Calculated properties

When PtMnSe2 [Pmma, No. 51] is calculated with PET-OMat-S (machine-learned potential) (remark: doubtful: it relaxed to a cell whose proportions differ from the given one's by over 8%), the formation enthalpy is -0.19 eV per atom. When PtAu [Cmmm] (1 + 1 superlattice) is calculated with DFT (PBE), the density of states within about 0.4 eV of the Fermi energy is 0.630 states/eV per atom. We ran PET-OMat-S (machine-learned potential) on PbSnMn3V3 [P3m1, No. 156] (superlattice with a 2 + 2 repeat) and found that its GH is 53.09 GPa and its VRH-averaged elastic modulus E is 135.0 GPa. We ran DFT (PBEsol) on Mn6ZnHgCN [P4mm] (1 + 1 superlattice) and found that its density of states within about 0.4 eV of the Fermi energy is 0.807 states/eV per atom, its near-EF spin polarization is -10.72 % and its max. atomic spin moment ms is 2.885 μB. When MnP-type rhodium monosilicide is calculated with SevenNet-0 (machine-learned potential), the formation enthalpy is -0.85 eV per atom. When RhSi (P213) is measured, the formation enthalpy is -122.17 kJ/mol. We ran DFT (PBE) on NiCoP2 [P-3m1, No. 164] and found that its density of states within about 0.4 eV of the Fermi energy is 0.591 states/eV per atom and its highest zone-center phonon frequency of the computed cell is 324.0 cm-1. When Ga2CO [R3m, No. 160] is calculated with DFT (r2SCAN) (remark: doubtful: it includes the strain energy of another functional's geometry), the formation enthalpy is -0.58 eV per atom. When ordered Hg0.5Zn0.5S [P3m1, No. 156] is calculated with PBE+D3(BJ), the hole effective mass mh* harmonically averaged over directions is 0.200 m_0.